Calculated properties

According to DD-PBE0, substitutional hydrogen on an oxygen site, H_O, in amorphous indium silicon zinc oxide (In:Si:Zn = 3:1:2) (site-averaged value) (remark: a learned potential made the glass; not checked against measurements; leaves out levels buried in the valence band, so may be too shallow; some of its traps are shallow in r2SCAN, and may ionise in a larger cell) has an occupied Kohn–Sham defect level relative to the CBM, q = -1 of -1.74 eV. According to HISS, H interstitial in 3:1:2 (In:Hf:Zn) amorphous In-Hf-Zn oxide (site-averaged value) (remark: a learned potential made the glass; not checked against measurements; leaves out levels buried in the valence band, so may be too shallow; some of its traps are shallow in r2SCAN, and may ionise in a larger cell) has an occupied Kohn-Sham defect eigenvalue with respect to the CBM at charge -1, OH group beside two trapped electrons of -1.58 eV. According to r²SCAN, interstitial hydrogen in amorphous tin zinc oxide (Sn:Zn = 2:1) (site-averaged value) (remark: a learned potential made the glass; not checked against measurements; leaves out levels buried in the valence band, so may be too shallow; some of its traps are shallow in r2SCAN, and may ionise in a larger cell) has an occupied Kohn-Sham defect eigenvalue with respect to the CBM at charge -1, OH group beside two trapped electrons of -0.36 eV. According to HISS, O vacancy in amorphous In–Sn–Zn–O with a cation ratio In:Sn:Zn of 1:1:1 (site-averaged value) (remark: a learned potential made the glass; leaves out levels buried in the valence band, so may be too shallow; some of its traps are shallow in r2SCAN, and may ionise in a larger cell) has an occupied Kohn–Sham defect level relative to the CBM, q = 0 of -1.32 eV. According to HSE06, interstitial hydrogen in amorphous indium magnesium oxide (In:Mg = 5:1) (site-averaged value) (remark: a learned potential made the glass; not checked against measurements; leaves out levels buried in the valence band, so may be too shallow; some of its traps are shallow in r2SCAN, and may ionise in a larger cell) has an occupied Kohn-Sham defect eigenvalue with respect to the CBM at charge -1, OH group beside two trapped electrons of -0.67 eV. At the HSE06 (relaxed in HSE06) level, an O vacancy occupied by a single H atom in a-SnO2 (site-averaged value) (remark: a learned potential made the glass; not checked against measurements; leaves out levels buried in the valence band, so may be too shallow; some of its traps are shallow in r2SCAN, and may ionise in a larger cell) shows an occupied Kohn–Sham defect level relative to the CBM, q = -1 of -0.80 eV.